DFT results

half-Heusler lithium zinc arsenide (F-43m), (1 1 0) face, 16.6 Å film
functional: mTASK
electron affinity: 1.9 eV

In2Ga2PSb3 (P3m1), (11-20) surface, 6.5 Å film
functional: r²SCAN
electron affinity: 4.3 eV

Zr3S2Se4, neutral Zr monovacancy (next to 4 S and 2 Se) in a sheet, 27-atom cell
functional: HSE
remark: doubtful
electron affinity: 4.6 eV

zirconium titanium tin sulfide ZrTiSnS6, neutral Sn on the Ti site in a sheet, 36-atom cell
functional: DFT-LDA
electron affinity: 6.1 eV

ordered CdS0.4Se0.4Te0.2 (Cm), (0 1 0) face, 4.3 Å film
functional: SCAN+rVV10
electron affinity: 3.7 eV

cesium palladium sulfide Cs2PdS2 (Immm), (0 1 0) face, 7.4 Å film
functional: r²SCAN
electron affinity: 2.1 eV

CsC2N5 (C2/c), (0 0 1) face, 6.0 Å film
functional: GGA-PBEsol
electron affinity: 2.1 eV

Ni5O8 (C2/m), (100) surface, 4.5 Å film
functional: vdW-DF2
remark: not the ground state
electron affinity: 5.1 eV